orthorhombic BeLuKS₃ in Cmcm / DFT (r2SCAN) / VB1–VB2 splitting 0.00 eV
Nb5Te8 in P312 / r2SCAN+rVV10 / formation energy -0.5 eV per atom
LaFe2GeP in I4mm / DFT (r2SCAN) / avg. Bader charge (La) 1.51 e / avg. Bader charge (Fe) 0.26 e / avg. Bader charge (Ge) -0.84 e / avg. Bader charge (P) -1.18 e
Ti4CrSi3 in I4/mcm / DFT (r2SCAN) / bulk modulus B 142 GPa
rhombohedral Hg₂LiRbCl₆ in R-3 / r2SCAN+rVV10 / CBM effective mass 0.66 m_e
NiNb4C2S4 in P2/m / hybrid DFT (HSE06) / calculated VBM–CBM gap 0.0 eV
rhombohedral WMnZn₂O₆ in R3 / r2SCAN+U / calculated derivative of the smallest direct gap with respect to ln V 6.02 eV / relative change in magnetic moment per unit volumetric strain, (dM/M)/(dV/V) 0.12 / K 145 GPa
trigonal IrLaNa₂H₈ in P-3m1 / r2SCAN shifted to the HSE06 gap / E_onset (direct absorption, α = 1/μm) 2.98 eV / calculated absorption onset relative to the band gap 0.09 eV / E_onset (direct absorption, α = 10/μm) 3.02 eV / direct absorption coefficient at 589 nm 0.00 per μm / ideal solar cell efficiency η (thickness L = 0.5 μm, direct absorption) 4.7 %